Mg2Cd2I5Cl3, sheet
functional: DFT (LDA)
remark: doubtful
ionization potential: 6.33 eV

HfTiN2 (P4/mmm), (110) surface, 4.4 Å film
functional: DFT-PBE
work function: 2.35 eV